First-principles data

We ran DFT (PBEsol) on Sn diffusion along the Σ5 (210)[001] symmetric tilt grain boundary in fcc Rh (remark: the same calculation in r2SCAN missed its lab check) and found that its migration barrier of the pair of substitutional Sn and a vacancy on Rh sites (along [001]) is 1.75 eV, its migration barrier of the pair of substitutional Sn and a vacancy on Rh sites (along [1-20]) is 2.31 eV, its migration barrier of the Sn interstitial or interstitialcy (along [001]) is 1.50 eV and its migration barrier of the Sn interstitial or interstitialcy (along [1-20]) is 1.99 eV.